compound, space group, theory, result
vanadium oxyhydroxide, Pc, r2SCAN+U, volume per atom 8.3 Å3/atom
TiV2O4, Ama2, r2SCAN+U, mass per unit volume 4.64 g/cc; formation energy with respect to competing phases 68 meV atom⁻¹